Computed values

| Formula | Case | Theory | Remark | Quadrupole coupling C_Q of ⁶⁷Zn [MHz] |
|---|---|---|---|---|
| amorphous Ga-Zn oxide (Ga:Zn = 1:1) | Zn atom (bonded to 4 O at 1.91 to 2.06 Å), defect-free, quenched sample 5 | r2SCAN with semicore states | such values missed their lab check; a learned potential made the glass; the sign means little, as η is near 1 | 15.3 |